Within PBE0-D3(BJ)/SMD//B3LYP-D4 with no outer waters, the aqueous conversion of [ZrF(H2O)7]³⁺ (dodecahedral, singlet) to [ZrF(H2O)8]³⁺ (tricapped trigonal prismatic, singlet) (liquid water as the balancing species) (remark: not checked against measurements) is found to have a standard Gibbs energy change at 25 °C of 24.6 kJ/mol.

Within r2SCAN-D4/SMD//B3LYP-D4 with no outer waters, the aqueous conversion of [Y(NO3)(H2O)7]²⁺ (capped square antiprismatic, singlet, ligand bound by 2 O) to [Y(NO3)(H2O)6]²⁺ (square antiprismatic, singlet, ligand bound by 2 O) (balanced by liquid water; ligand, in any protonation state: nitrate) (remark: not checked against measurements) is found to have a standard Gibbs energy change at 25 °C of 0.4 kJ/mol.

the aqueous conversion of [Cu(CH2N5)(H2O)] (linear, singlet, ligand bound by 1 ring N) to [Cu(CH2N5)(H2O)2] (T-shaped, singlet, ligand bound by 1 ring N) (balanced by liquid water; ligand, in any protonation state: 5-aminotetrazolate) was studied in ωB97M-V/SMD//B3LYP-D4 with 12 explicit outer waters and a learned potential's vibrations (remark: not checked against measurements; unsure by about 10 kJ/mol), where its standard Gibbs energy change at 25 °C equals 1.0 kJ/mol.

the aqueous conversion of [Ti(C6H5O7)(OH)3]²⁻ (distorted octahedral, singlet, ligand bound by 1 alcohol O and 2 carboxyl O, protonated at carboxyl O) to [Ti(C6H4O7)(OH)2(H2O)]²⁻ (octahedral, singlet, ligand bound by 1 alcohol O and 2 carboxyl O) (balanced by liquid water; ligand, in any protonation state: citrate) was studied in LC-ωPBE-D3(BJ)/SMD//B3LYP-D4 with no outer waters (remark: not checked against measurements), where its standard Gibbs energy change at 25 °C equals 22.0 kJ/mol.

the aqueous conversion of [TaF(OH)4(H2O)] (octahedral, singlet) to [TaOF(OH)2(H2O)2] (octahedral, singlet) (liquid water as the balancing species) was studied in PBE0-D3(BJ)/SMD//B3LYP-D4 with no outer waters (remark: not checked against measurements), where its standard Gibbs energy change at 25 °C equals 5.8 kJ/mol.

the aqueous conversion of [Zn(P2O7)(H2O)4]²⁻ (octahedral, singlet, ligand bound by 2 phosphoryl O) to [Zn(P2O7)(H2O)5]²⁻ (octahedral, singlet, ligand bound by 1 phosphoryl O) (balanced by liquid water; ligand, in any protonation state: pyrophosphate) was studied in PBE0-D3(BJ)/SMD//B3LYP-D4 with no outer waters (remark: not checked against measurements), where its standard Gibbs energy change at 25 °C equals 23.7 kJ/mol.

the aqueous conversion of [Mo(OH)3(H2O)3]⁺ (distorted octahedral, triplet) to [Mo(OH)3(H2O)2]⁺ (trigonal bipyramidal, triplet) (liquid water as the balancing species) was studied in PBE0-D3(BJ)/SMD//B3LYP-D4 with no outer waters (remark: not checked against measurements), where its standard Gibbs energy change at 25 °C equals -5.9 kJ/mol.

the aqueous conversion of [Ru(C6H15NO3)(H2O)3]³⁺ (octahedral, doublet, ligand bound by 2 alcohol OH and 1 amine N, protonated at alcohol O and coordinated alcohol O ×2) to [Ru(C6H15NO3)(H2O)4]³⁺ (octahedral, doublet, ligand bound by 1 alcohol OH and 1 amine N, protonated at alcohol O ×2 and coordinated alcohol O) (balanced by liquid water; ligand, in any protonation state: triethanolamine) was studied in ωB97M-V/SMD//B3LYP-D4 with no outer waters (remark: not checked against measurements), where its standard Gibbs energy change at 25 °C equals 24.9 kJ/mol.

Within ωB97M-V/SMD//B3LYP-D4 with no outer waters, the aqueous conversion of [In(NO3)(OH)(H2O)4]⁺ (octahedral, singlet, ligand bound by 1 O) to [In(NO3)(OH)(H2O)5]⁺ (pentagonal bipyramidal, singlet, ligand bound by 1 O) (balanced by liquid water; ligand, in any protonation state: nitrate) (remark: not checked against measurements) is found to have a standard Gibbs energy change at 25 °C of 18.0 kJ/mol.

Within LC-ωPBE-D3(BJ)/SMD//B3LYP-D4 with no outer waters, the aqueous conversion of [SrCl(OH)(H2O)5] (distorted pentagonal bipyramidal, singlet) to [SrCl(OH)(H2O)4] (octahedral, singlet) (liquid water as the balancing species) (remark: not checked against measurements) is found to have a standard Gibbs energy change at 25 °C of -4.8 kJ/mol.

the aqueous conversion of [Bi(NH2OH)(H2O)7]³⁺ (dodecahedral, singlet, ligand bound by 1 O on N, protonated at amine N) to [Bi(NH2OH)(H2O)6]³⁺ (pentagonal bipyramidal, singlet, ligand bound by 1 O on N, protonated at amine N) (balanced by liquid water; ligand, in any protonation state: hydroxylamine) was studied in r2SCAN-D4/SMD//B3LYP-D4 with no outer waters (remark: not checked against measurements), where its standard Gibbs energy change at 25 °C equals 10.3 kJ/mol.

Within PBE0-D3(BJ)/SMD//B3LYP-D4 with no outer waters, the aqueous conversion of [Ca(C2H6O7P2)(H2O)5] (capped trigonal prismatic, singlet, ligand bound by 2 phosphoryl O, protonated at alcohol O and phosphoryl O ×2) to [Ca(C2H6O7P2)(H2O)6] (dodecahedral, singlet, ligand bound by 2 phosphoryl O, protonated at alcohol O and phosphoryl O ×2) (balanced by liquid water; ligand, in any protonation state: 1-hydroxyethane-1,1-diphosphonate) (remark: not checked against measurements) is found to have a standard Gibbs energy change at 25 °C of 7.0 kJ/mol.

the aqueous conversion of [Ge(HPO4)(OH)3]⁻ (tetrahedral, singlet, ligand bound by 1 phosphoryl O, protonated at phosphoryl O) to [Ge(H2PO4)(OH)4]⁻ (trigonal bipyramidal, singlet, ligand bound by 1 phosphoryl O, protonated at phosphoryl O ×2) (balanced by liquid water; ligand, in any protonation state: phosphate) was studied in r2SCAN-D4/SMD//B3LYP-D4 with no outer waters (remark: not checked against measurements), where its standard Gibbs energy change at 25 °C equals -2.9 kJ/mol.

Within LC-ωPBE-D3(BJ)/SMD//B3LYP-D4 with no outer waters, the aqueous conversion of [Hf(CHO2)(OH)3(H2O)2] (distorted octahedral, singlet, ligand bound by 1 carboxyl O) to [Hf(CHO2)(OH)3(H2O)] (octahedral, singlet, ligand bound by 2 carboxyl O) (balanced by liquid water; ligand, in any protonation state: formate) (remark: not checked against measurements) is found to have a standard Gibbs energy change at 25 °C of 10.0 kJ/mol.

Within PBE0-D3(BJ)/SMD//B3LYP-D4 with no outer waters, the aqueous conversion of [LaF(H2O)8]²⁺ (capped square antiprismatic, singlet) to [LaF(H2O)7]²⁺ (dodecahedral, singlet) (liquid water as the balancing species) (remark: not checked against measurements) is found to have a standard Gibbs energy change at 25 °C of -7.9 kJ/mol.

the aqueous conversion of [Cd(NH2OH)2(H2O)5]²⁺ (distorted pentagonal bipyramidal, singlet, ligand bound by 1 O on N and 1 amine N, protonated at O on N and amine N) to [Cd(NH2OH)2(H2O)3]²⁺ (trigonal bipyramidal, singlet, ligand bound by 2 amine N, protonated at O on N ×2) (balanced by liquid water; ligand, in any protonation state: hydroxylamine) was studied in r2SCAN-D4/SMD//B3LYP-D4 with no outer waters (remark: not checked against measurements), where its standard Gibbs energy change at 25 °C equals 12.3 kJ/mol.

the aqueous conversion of [CoF(H2O)5]⁺ (octahedral, quartet) to [CoF(H2O)4]⁺ (trigonal bipyramidal, quartet) (liquid water as the balancing species) was studied in ωB97M-V/SMD//B3LYP-D4 with no outer waters (remark: not checked against measurements), where its standard Gibbs energy change at 25 °C equals 17.1 kJ/mol.

Within ωB97M-V/SMD//B3LYP-D4 with 12 explicit outer waters and a learned potential's vibrations, the aqueous conversion of [Ga(C6H4O2)2(H2O)]⁻ (square pyramidal, singlet, ligand bound by 4 phenolic O) to [Ga(C6H4O2)2(H2O)2]⁻ (octahedral, singlet, ligand bound by 4 phenolic O) (balanced by liquid water; ligand, in any protonation state: catecholate) (remark: not checked against measurements; unsure by about 10 kJ/mol) is found to have a standard Gibbs energy change at 25 °C of 4.0 kJ/mol.

Within r2SCAN-D4/SMD//B3LYP-D4 with no outer waters, the aqueous conversion of [Zn(C2H4N4)(H2O)5]²⁺ (octahedral, singlet, ligand bound by 1 ring N, protonated at ring N) to [Zn(C2H4N4)(H2O)4]²⁺ (trigonal bipyramidal, singlet, ligand bound by 1 ring N, protonated at ring N) (balanced by liquid water; ligand, in any protonation state: 3-amino-1,2,4-triazole) (remark: not checked against measurements) is found to have a standard Gibbs energy change at 25 °C of 10.2 kJ/mol.

the aqueous conversion of [Cu(NH2OH)(OH)(H2O)3]⁺ (square pyramidal, doublet, ligand bound by 1 amine N, protonated at O on N) to [Cu(NH2OH)(OH)(H2O)4]⁺ (octahedral, doublet, ligand bound by 1 amine N, protonated at O on N) (balanced by liquid water; ligand, in any protonation state: hydroxylamine) was studied in ωB97M-V/SMD//B3LYP-D4 with no outer waters (remark: not checked against measurements), where its standard Gibbs energy change at 25 °C equals 1.7 kJ/mol.

the aqueous conversion of [Sn(C2O4)(OH)2(H2O)2] (octahedral, singlet, ligand bound by 2 carboxyl O) to [Sn(C2O4)(OH)2(H2O)3] (pentagonal bipyramidal, singlet, ligand bound by 2 carboxyl O) (balanced by liquid water; ligand, in any protonation state: oxalate) was studied in ωB97M-V/SMD//B3LYP-D4 with no outer waters (remark: not checked against measurements), where its standard Gibbs energy change at 25 °C equals 15.2 kJ/mol.

Within LC-ωPBE-D3(BJ)/SMD//B3LYP-D4 with no outer waters, the aqueous conversion of [Ni(S2O3)(H2O)5] (octahedral, triplet, ligand bound by 1 S) to [Ni(S2O3)(H2O)4] (octahedral, triplet, ligand bound by 1 S and 1 sulfuryl O) (balanced by liquid water; ligand, in any protonation state: thiosulfate) (remark: not checked against measurements) is found to have a standard Gibbs energy change at 25 °C of 0.2 kJ/mol.

the aqueous conversion of [ZrCl2(H2O)6]²⁺ (dodecahedral, singlet) to [ZrCl2(H2O)5]²⁺ (pentagonal bipyramidal, singlet) (liquid water as the balancing species) was studied in LC-ωPBE-D3(BJ)/SMD//B3LYP-D4 with no outer waters (remark: not checked against measurements), where its standard Gibbs energy change at 25 °C equals -0.3 kJ/mol.

the aqueous conversion of [Zn(H2O)6]²⁺ (octahedral, singlet) to [Zn(H2O)5]²⁺ (trigonal bipyramidal, singlet) (liquid water as the balancing species) was studied in LC-ωPBE-D3(BJ)/SMD//B3LYP-D4 with no outer waters (remark: not checked against measurements), where its standard Gibbs energy change at 25 °C equals 10.0 kJ/mol.